Calculated properties

According to PET-OMat-S+D3(BJ) (machine-learned potential), Li4SSe (P4/mmm, #123) has an energy of formation of -1.40 eV/atom.